According to r²SCAN, an O vacancy occupied by a single H atom in amorphous In-Ga-Zn-O (In:Ga:Zn = 5:1:3) (Zn–H–Zn bridge in charge state 0, bonds of 1.63 and 1.77 Å, min. H···O separation 2.71 Å) (remark: a learned potential made the glass) has a Bader charge of H of -0.43 e. At the LAK on r2SCAN geometries level, an O atom (bonded to 4 In; to 3 In without the defect; 3.40 Å from the defect) at interstitial H (charge -1; as a hydroxyl; nearest metals Zn at 2.3 Å, Zn at 2.5 Å, In at 2.7 Å, In at 2.9 Å and In at 2.9 Å) in amorphous In-Zn oxide (In:Zn = 2:1) (remark: such values missed their lab check; a learned potential made the glass; it may ionize in a larger cell; metals trap two of the electrons, and in HSE06 such forms are almost never as stable as charge +1; includes a lasting rearrangement of the glass) shows a quadrupole coupling C_Q of ¹⁷O of 3.57 MHz. At the rev-vdW-DF2 level, Mo(cyclo[CCHCHCHCH]) on the Mo(321) surface shows a net Bader charge on the adsorbate of -1.26 e, a work function change on adsorption (one adsorbate per 1.11 nm²) of -0.40 eV and a highest harmonic wavenumber of the adsorbate of 3060 cm-1. According to transition-state theory on ωB97M-V//r2SCAN+rVV10, the reaction [C6H6N]* + Ru(tmm)(CO)3 → [C6H6N]Ru(tmm)(CO)2* + CO (Ru(tmm)(CO)3 = tricarbonyl(trimethylenemethane)ruthenium) at a full inhibitor layer of aniline (bound by aniline → C6H6N* + H*; 1.4 per nm²) on dried amorphous SiO2, with strained, exposed Si and 1.4 free OH per nm² (1.45 nm² cell, gas at 10 Pa) (remark: not checked against measurements; an unconfirmed saddle; one patch of a glass that a learned potential made; the slab has a lower form; with estimated vibrations) has a log10 of the net rate per site in s⁻¹, ignoring competing reactions (150 °C) of -13.6, a log10 of the net rate per site in s⁻¹, ignoring competing reactions (250 °C) of -11.2 and a log10 of the net rate per site in s⁻¹, ignoring competing reactions (350 °C) of -9.6. According to r2SCAN+rVV10, the reaction C2H5* → H* + C2H4(g) (β-hydride elimination; the group's β H atom goes to a surface Ga atom that is two bonds from its site) at two bonded surface atoms (Ga-C2H5 and N-H) on otherwise clean GaN(10$\bar{1}$0) surface (1.32 nm² surface cell) has a Bader charge of the reacting H atom at the transition state of -0.37 e. At the r2SCAN+rVV10 level, a freestanding (001)-oriented ZrO$_2$ thin film 6 cation layers thick, cut from the ferroelectric orthorhombic Pca2_1 phase (polar c direction, ε$_∥$ = +3% (biaxial), each 28 Å² cell carrying 1 extra OH⁻ on its positive surface and 1 extra H⁺ on its negative surface) (remark: not checked against measurements; includes the effect of the field from its faces' net charge) shows an excess energy per surface area (mean of both faces, relative to the equally strained crystal and free H2O at 0 K) of 1.369 J/m² and an energy relative to the bulk monoclinic (P21/c) phase without strain and free H2O at 0 K of 514.8 meV per cation. At the transition-state theory on rev-vdW-DF2//r2SCAN+rVV10 (no better than guessing on published processes) level, the initial uptake of bis(ethylcyclopentadienyl)ruthenium after the inhibitor acetylacetone (enol) (100 Pa; a layer with a one-molecule gap in each cell wherever it stays) on uncovered Co(0001) compared with a SiOCH surrogate, methylated amorphous SiO$_2$ carrying 2.8 Si-bound CH$_3$ and 1.4 OH per nm² (p$_{precursor}$ = 10 Pa) (remark: this method missed its lab check on sticking probabilities; first steps on ideal surfaces, not a film's selectivity; one patch of a glass that a learned potential made; the limits are for a further step that takes 1 s or no time; the slab may have a lower form; this approach missed its lab check on selectivity; uptake on Co(0001) may be too high; uptake on SiOCH may be too high) shows a lower limit of log10 of the uptake rate on Co(0001) over that on SiOCH (150 °C) of 15.4 and a upper limit of log10 of the uptake rate on Co(0001) over that on SiOCH (150 °C) of 18.3. At the ωB97M-V//ωB97X-D3(BJ) level, electron-impact ion-pair formation from gas-phase NbOBr$_2$ giving NbOBr⁺ and Br⁻ (remark: not checked against measurements) shows a thermochemical threshold energy at 0 K of 8.66 eV. At the HSE06 on r2SCAN geometries level, an O atom (neighbours Ga at 1.83 Å (which has 4 O), Zn at 1.97 Å (3 O), In at 2.12 Å (5 O); H at 2.08 Å; 2.08 Å from the defect) at an O vacancy holding two H (charge +1; as two H on metals; the missing O was bonded to 1 In, 1 Ga and 2 Zn; nearest metals Ga at 1.7 Å, Zn at 1.9 Å, Zn at 2.3 Å, In at 2.8 Å and Zn at 3.5 Å) in amorphous In-Ga-Zn oxide (In:Ga:Zn = 1:3:2) (remark: a learned potential made the glass; this form is never the stable one in HSE06) shows a net s spin on the atom (in its PAW sphere) of 0.013 electrons and a net p spin on the atom (in its PAW sphere) of 0.167 electrons. At the ωB97M(2)//PBE0-D3(BJ) level, the gas-phase reaction Ti(NH2)(OMe)3 → Ti(OMe)3 + NH2 (remark: not checked against measurements) shows a bond dissociation enthalpy at 298 K of 338.6 kJ/mol. According to harmonic transition-state theory on RPBE//rev-vdW-DF2, the reaction SiN* → N* + Si* on Si-terminated NiSi$_2$(111) (remark: the surface itself rearranges) has a log10 of the forward rate constant in s⁻¹ (200 °C) of 1.7, a log10 of the forward rate constant in s⁻¹ (300 °C) of 3.6, a log10 of the forward rate constant in s⁻¹ (400 °C) of 4.9 and a log10 of the backward rate constant in s⁻¹ (300 °C, per site at unit coverages) of 8.6. At the r2SCAN+rVV10 level, germanium-doped ZrO$_2$ in the polar Pca2_1 phase, Ge on 6.25% of cation sites (ε = -2% (biaxial), (001) film, Zr$_{30}$Ge$_2$O$_{64}$ SQS supercell, uniform P reversal, oxygen moving across the cation planes via a Pbcm structure) shows a volume per cation site (at the transition state) of 32.39 Å³ and a calculated band gap (at the transition state) of 4.12 eV. According to transition-state theory with Eckart tunneling on CCSD(T)//ωB97X-D3(BJ), the gas-phase ligand exchange SiH(CH3)3 + AlH3 → SiH2(CH3)2 + AlH2(CH3) (remark: not checked against measurements) has a log10 of the rate constant in cm³ molecule⁻¹ s⁻¹ (100 °C, high-pressure limit) of -25.7, a log10 of the rate constant in cm³ molecule⁻¹ s⁻¹ (200 °C, high-pressure limit) of -23.2, a log10 of the rate constant in cm³ molecule⁻¹ s⁻¹ (300 °C, high-pressure limit) of -21.5 and a log10 of the rate constant in cm³ molecule⁻¹ s⁻¹ (400 °C, high-pressure limit) of -20.3. According to r2SCAN+rVV10, polar Pca2₁ orthorhombic HfO$_2$ ((011) growth plane, -3% biaxial strain) has a volume per cation site of 32.04 Å³, a mean polar displacement of the anions from their fluorite sites of 0.302 Å and a mean in-plane stress (positive if tensile) of -12.9 GPa. According to r2SCAN+rVV10//rev-vdW-DF2, β-Nb$_2$N (remark: not checked against measurements) has a harmonic enthalpy of formation at 298 K (from solid Nb and N2 gas at 1 bar) of -1.100 eV/atom. According to HSE, $\mathrm{N_{Si}}$ in β-Si$_3$N$_4$ [P6$_3$/m, No. 176] (energetically preferred configuration in each charge state) (remark: the supercell may bias an open shell's anisotropy; not checked against measurements) has a change in formation energy at a hydrostatic volume change of -1.5% (charge 0) of -148 meV, a change in formation energy at a hydrostatic volume change of +1.5% (charge 0) of 134 meV, a change in formation energy at -2% biaxial strain in the (001) plane (charge 0) of -578 meV, a change in formation energy at +2% biaxial strain in the (001) plane (charge 0) of 486 meV, a change in formation energy at -1% strain under uniaxial stress along [100] in the most favourable orientation (charge 0) of -129 meV and a change in formation energy at +1% strain under uniaxial stress along [100] in the most favourable orientation (charge 0) of 46 meV. According to r2SCAN+rVV10, HCl adsorbed on fluorinated bixbyite Y2O3(111), with 3.1 bridging F per nm² (coverage 0.52 per nm², intact) (remark: at best metastable, as a reacted form is lower in r2SCAN+rVV10) has a deformation energy of the surface of 0.01 eV, a deformation energy of the adsorbate of 0.00 eV, an interaction energy of the deformed adsorbate and surface of -0.42 eV, a nonlocal dispersion term of the adsorption energy of -0.14 eV, a zero-point energy change on adsorption of 0.04 eV and a highest harmonic wavenumber of the adsorbate of 2885 cm-1. According to rev-vdW-DF2, CH3OH adsorbed on Ru(0001) has a zero-point energy change on adsorption of 0.04 eV, a net Bader charge on the adsorbate of 0.02 e, a work function change on adsorption (one adsorbate per 1.02 nm²) of -0.78 eV and a highest harmonic wavenumber of the adsorbate of 3521 cm-1. At the HSE06 on r2SCAN geometries level, hafnium-doped R3m InGaZnO$_4$ with a dopant concentration of 1.4×10²¹ cm⁻³ (11.1% of the indium sites) (crystal with separate Ga and Zn layers, neutral dopants in a periodic supercell, undoped r2SCAN lattice parameters, C$_s$ site symmetry, without SOC) (remark: not checked against measurements; another form is close in energy, and other methods may prefer it) shows a shift of the valence band edge on doping (aligned at the host's cores) of 0.005 eV, a spectral weight kept by the valence band edge of 99 %, a share of the valence band edge on Hf of 0.1 %, a shift of the conduction band edge on doping (aligned at the host's cores) of -0.084 eV, a spectral weight kept by the conduction band edge of 99 % and a share of the conduction band edge on Hf of 1.2 %. At the HSE level, Os on C's site in C [Fd-3m] (net spin 1 μB at charge +1 and 0 μB at charge 0) shows a mass-weighted displacement ΔQ between the charge states (+1/0) of 0.21 amu^½ Å and a largest displacement of an atom between the charge states (+1/0) of 0.01 Å. At the r2SCAN+rVV10 level, P21/c-phase ZrO$_2$ with 12.5% of cation sites Y, 6.25% of cation sites Ce and 3.12% of O sites vacant to compensate charge (σ = 0, single SQS configuration, Zr$_{26}$Y$_4$Ce$_2$O$_{62}$) (remark: not checked against measurements) shows a calculated band gap (counting any defect levels) of 2.19 eV. According to PBE0-D3(BJ) on r2SCAN+rVV10 geometries, one H2O molecule in phosphosilicate glass with one P to eight Si (modelled as Si32P4O74) (at one cell's bottleneck, in a ring of 6 Si, 1 P and 7 O atoms, centred 2.32 Å from the nearest atom of the undisturbed glass, closest contact H to O 2.05 Å) (remark: not checked against measurements; the glass is a bond-switching model; one of the path's saddles is unconfirmed, so the barrier may be too low) has a barrier to permeation (highest point of the easiest path through the glass, relative to the free gas) of 0.12 eV and a barrier to diffusion (highest point of the easiest path through the glass, relative to the lowest site) of 0.64 eV. At the HSE06 on r2SCAN geometries level, an O atom (bonded to 1 Ga and 3 Zn; 3.83 Å from the defect) at interstitial H (charge -1; as a hydroxyl; nearest metals Zn at 2.4 Å, Zn at 2.4 Å, Zn at 2.6 Å, Ga at 2.7 Å and Ga at 2.8 Å) in amorphous indium gallium zinc oxide with an atomic ratio of In:Ga:Zn = 1:3:6 (remark: such values missed their lab check; a learned potential made the glass; metals trap two of the electrons, and in HSE06 such forms are almost never as stable as charge +1; includes a lasting rearrangement of the glass) shows a quadrupole coupling C_Q of ¹⁷O of 2.36 MHz. At the r²SCAN level, an In atom (bonded to 5 O at 2.10 to 2.18 Å) (the 2nd highest in coupling of 3 such) in amorphous In-Ga-Zn oxide (In:Ga:Zn = 10:1:1) (defect-free, quenched sample 2) (remark: such values missed their lab check, which had only other elements; a learned potential made the glass) shows a quadrupole coupling C_Q of ¹¹⁵In of 174 MHz and a field-gradient asymmetry η of 0.36. According to B2GP-PLYP-D3(BJ)//ωB97X-D3(BJ), the gas-phase ion-pair formation e⁻ + InCl3(PMe3) → InCl3⁻ + PMe3⁺ + e⁻ (remark: not checked against measurements) has a thermochemical threshold energy at 0 K of 6.88 eV. According to r²SCAN, an O atom (bonded to 3 Zn; 3.17 Å from the defect) at an O vacancy (charge +2; the missing O was bonded to 1 In and 3 Zn; nearest metals Zn at 1.9 Å, Zn at 2.1 Å, In at 2.2 Å, Zn at 2.5 Å and Zn at 3.6 Å) in amorphous In-Ga-Zn oxide (In:Ga:Zn = 1:1:4) (remark: such values missed their lab check; a learned potential made the glass) has a quadrupole coupling C_Q of ¹⁷O of 5.05 MHz and a field-gradient asymmetry η of 0.28. At the LAK on r2SCAN geometries level, an O atom (bonded to 1 In and 2 Ga; 2.95 Å from the defect) at an O vacancy holding one H (charge +1; as H on metal; the missing O was bonded to 2 Ga and 2 Zn; nearest metals Zn at 1.6 Å, Zn at 2.2 Å, Ga at 2.3 Å, Ga at 2.6 Å and Ga at 3.5 Å) in a-InGaZnO$_4$ (cooling rate 3 K/ps) (remark: such values missed their lab check; a learned potential made the glass) shows a quadrupole coupling C_Q of ¹⁷O of 5.43 MHz. According to transition-state theory on r2SCAN+rVV10 (no better than guessing on published processes), the initial uptake of bis(ethylcyclopentadienyl)ruthenium after the inhibitor 3-hexyne (100 Pa; a full layer wherever it stays) on adsorbate-free Ru(0001) against non-crystalline Si$_3$N$_4$ with 4.3 NH$_2$ and 4.3 NH per square nanometre (p$_{precursor}$ = 10 Pa) (remark: this method missed its lab check on sticking probabilities; first steps on ideal surfaces, not a film's selectivity; one patch of a glass that a learned potential made; the slab has a lower form; this approach missed its lab check on selectivity; uptake on Ru(0001) is rough; uptake on Si3N4 is rough) has a log10 of the uptake rate on Ru(0001) over that on Si3N4 (150 °C) of 7.5, a log10 of the uptake rate on Ru(0001) over that on Si3N4 (250 °C) of 6.0 and a log10 of the uptake rate on Ru(0001) over that on Si3N4 (350 °C) of 5.1. At the HSE06 ΔSCF on r2SCAN+rVV10 geometries level, an O atom (bonded to 2 Si; one of 4 alike) of gaseous octamethylcyclotetrasiloxane (OMCTS) (in the isolated-molecule limit) shows a core-level O 1s binding energy (from the vacuum level, calibrated to one measured line) of 537.03 eV and a core-level O 1s binding-energy shift (relative to O bonded to 2 H in gaseous H2O) of -2.87 eV. According to r²SCAN, In-doped polar orthorhombic ZrO$_2$ (Pca2₁) with In on 12.5% of cation sites and charge-compensating vacancies on 3.12% of O sites (σ = 0, single SQS configuration, Zr$_{28}$In$_4$O$_{62}$) (remark: not checked against measurements) has a mean optical permittivity of 4.91. According to r2SCAN + Landauer transport, the 103° asymmetrical (1 3 $\bar{3}$)//(2 0 $\bar{3}$) grain boundary in TiSi$_2$ (C54) (in the a<b<c setting) (remark: this method missed its lab check on pure metals' clean boundaries; a form of nearly equal energy has another resistance) has a specific resistance of 1.44 fΩ m², a mean electron reflection probability of 47.3 % and a Landauer conductance per area of 0.3275 ×10¹⁵ S/m². According to r2SCAN+SOC + Boltzmann transport with a constant relaxation time, hexagonal Ni$_4$YB [P6/mmm, No. 191] (DFT-r2SCAN optimised crystal structure) (remark: the same calculation in r2SCAN missed its lab check on Hall coefficients for a constant mean free path; a component's sign depends on the scattering that is assumed; so anisotropic that a polycrystal's value can lie far from the mean) has an ordinary weak-field Hall coefficient at 295 K (negative if electron-like) (field along a) of 2.44 ×10⁻¹⁰ m³/C, an ordinary weak-field Hall coefficient at 295 K (negative if electron-like) (field along c) of 2.80 ×10⁻¹⁰ m³/C and an ordinary weak-field Hall coefficient at 295 K (negative if electron-like) (averaged over directions) of 2.56 ×10⁻¹⁰ m³/C.